Calculated properties

Formula; Symmetry; Case; Functional; Remark; Result
Hf2CSe MAX phase; -; (0001) biaxial strain, ε = +2.4%; DFT-PBEsol; -; "electronic density of states near the Fermi level (within about 0.2 eV) 0.177 states/eV per atom; strain energy 17.07 meV atom⁻¹; average in-plane stress (tensile positive) 7.409 GPa"
LaCoGa5; No. 123; -; optB88-vdW; -; electronic density of states near the Fermi level (within about 0.2 eV) 0.366 states/eV per atom
Ag3BiSe4; No. 31; -; WC; doubtful: it includes the strain energy of another functional's geometry; ΔHf 0.09 eV/atom
InGaCrAlO6; R3; spins 120° spiral; HISS; -; "maximum local spin moment 2.441 Bohr magnetons; total energy with respect to the solution started from parallel spins 0.290 meV per Cr atom"
Ti5Mn3; P4/mmm; on the lattice of Zr5Mn3; DFT-r2SCAN; doubtful; net magnetization 0.06 μB per atom
bcc SF6; No. 229; under 2 GPa; HSE06+D3; -; theoretical E_gap 9.37 eV
Ca2MgAuN; No. 123; -; DFT-HSE06; -; ΔHf -0.65 eV/atom
Pt3Se; Cmcm; at 4 GPa; DFT-PBEsol; -; electronic density of states near the Fermi level (within about 0.2 eV) 0.715 states/eV per atom
Tl4MnSnF12; No. 166; (0001) biaxial strain, ε = -1%; MACE-MPA-0 (machine-learned potential); -; "strain energy 0.357 meV atom⁻¹; average in-plane stress (tensile positive) -0.280 GPa"
beta-WB; -; ε_[010] = -1.6%, uniaxial; LAK; -; "electronic density of states near the Fermi level (within about 0.2 eV) 0.344 states/eV per atom; ⟨vF⟩ 7.257 10⁵ m/s"
V2Mo2O7; No. 12; -; DFT-r2SCAN; -; "electronic density of states near the Fermi level (within about 0.4 eV) 0.282 states/eV per atom; near-EF spin polarization 67.12 %; maximum local spin moment 1.884 Bohr magnetons"
ordered WS0.5Se1.5; No. 156; -; r2SCAN+D3(BJ); -; average volume per atom 19.9 A^3/atom